Task: estimate the DFT-r2SCAN result for C interstitial at the asymmetric Σ75 (3 -4 0)/(2 -11 10) grain boundary in fcc Cu (misorientation 52.2°) (ML-potential energy ranking 3 of 70 (1 = lowest energy), solute loading 1.04 atoms per nm²) (remark: not checked against measurements; may depend on the cell's size).
Answer: solute energy relative to that at its most favourable site in bulk Cu (negative values indicate a segregation tendency) -0.80 eV